Computed values

Within PBE, Mg3SSeTe [P3m1, #156] is found to have an enthalpy of formation of -1.1 eV/atom.
Within r2SCAN, MoSeTe [Pmmn, #59] (remark: doubtful: it includes the strain energy of another functional's geometry) is found to have an enthalpy of formation of -0.5 eV/atom.
barium iron tungsten oxide (Ba2FeWO6) [I4/mmm, #139] was studied in PBE+U, where its enthalpy of formation equals -2.7 eV/atom.
GeTi2C2Sn [P3m1] was studied in PBEsol (remark: doubtful: it includes the strain energy of another functional's geometry), where its enthalpy of formation equals 0.2 eV/atom.
Within PBE, MoCo3GeSi3 [R3] is found to have an enthalpy of formation of -0.3 eV/atom.
Within LDA, WMoS2Se2 [P3m1] (remark: doubtful: it includes the strain energy of another functional's geometry) is found to have an enthalpy of formation of -0.9 eV/atom.
Within PBE+D3(BJ), scandium tantalum bismuth chloride (ScTaBi2Cl2) [P2/m, #10] is found to have an enthalpy of formation of -0.6 eV/atom.
Within LDA, GeSSe [Pc, #7] is found to have an enthalpy of formation of -0.3 eV/atom.
Mn2CoNi intermetallic [Pmmm, #47] was studied in r2SCAN (remark: doubtful: it includes the strain energy of another functional's geometry), where its enthalpy of formation equals 0.0 eV/atom.
Within r2SCAN, HfLaNaO6Ti [F-43m, #216] is found to have an enthalpy of formation of -3.4 eV/atom.
TiNbCu6 intermetallic [Pmm2, #25] was studied in r2SCAN, where its enthalpy of formation equals 0.0 eV/atom.
Zn4SSe3 [Cm] was studied in PBE, where its enthalpy of formation equals -0.7 eV/atom.
Within PBEsol, NaFeSe2 [C2221] is found to have an enthalpy of formation of -0.5 eV/atom.
Au3Pd5Sn8 intermetallic [Pm, #6] was studied in MACE-MPA-0 (machine-learned potential), where its enthalpy of formation equals -0.4 eV/atom.
lead hafnium zirconium oxide (Pb2HfZrO6) [P4/mmm, #123] was studied in WC (remark: doubtful: it includes the strain energy of another functional's geometry), where its enthalpy of formation equals -2.5 eV/atom.
Within MACE-MPA-0 (machine-learned potential), As2Ca4Se [P-6m2, #187] is found to have an enthalpy of formation of -1.2 eV/atom.
Zn3HgS2Se2 [Cm] was studied in PBE, where its enthalpy of formation equals -0.6 eV/atom.
collapsed tetragonal As2CaFe2 was studied in PBEsol, where its enthalpy of formation equals -0.6 eV/atom.
Within PBE, BaPbHf2O6 [P4/mmm] (remark: doubtful: it includes the strain energy of another functional's geometry) is found to have an enthalpy of formation of -3.0 eV/atom.
BrNi2P [P3m1, #156] was studied in PBEsol, where its enthalpy of formation equals -0.1 eV/atom.
BiInSe2Te [R3m] was studied in SevenNet-l3i5+D3(BJ) (machine-learned potential), where its enthalpy of formation equals -0.4 eV/atom.
Within SevenNet-l3i5 (machine-learned potential), copper telluride (Cu2Te) [Imm2, #44] is found to have an enthalpy of formation of 0.1 eV/atom. Experiment gives Cu2Te (hexagonal, P6/mmm) a formation enthalpy of -41.8 kJ/mol (298 K).
As3Ga2In4N3 [Cm, #8] was studied in PBE, where its enthalpy of formation equals 0.0 eV/atom.
Within PBE, theta-Ni2Si is found to have an enthalpy of formation of -0.5 eV/atom. When Ni2Si (δ, orthorhombic, Pnma) is measured, the formation enthalpy is -33.6 kcal/mol.
cadmium zinc oxide (CdZnO2) [P-4m2, #115] was studied in PBE, where its enthalpy of formation equals -1.2 eV/atom.
HISe2Y2 [Pmm2, #25] was studied in PBE+D3(BJ), where its enthalpy of formation equals -1.6 eV/atom.
Within PBE+U, EuCu3Al7 [R-3c] is found to have an enthalpy of formation of -0.2 eV/atom.
Within PBEsol, C4NbSi2Ta [P3m1, #156] (P3m1 ordering, 10% unlike pairs) is found to have an enthalpy of formation of 0.0 eV/atom.
Within PBE, magnesium zinc oxide (Mg4Zn3O7) [R-3m, #166] (R-3m ordering, 29% unlike pairs) is found to have an enthalpy of formation of -2.1 eV/atom.
Within PBEsol, A15 V3Ga [Pm-3n] (remark: doubtful: it includes the strain energy of another functional's geometry) is found to have an enthalpy of formation of -0.2 eV/atom.
ScInGaN3 [P3m1] was studied in PET-MAD-S 1.6 (machine-learned potential), where its enthalpy of formation equals -0.8 eV/atom.
Ge4In2O11 [P-1, #2] was studied in rev-vdW-DF2, where its enthalpy of formation equals -1.6 eV/atom.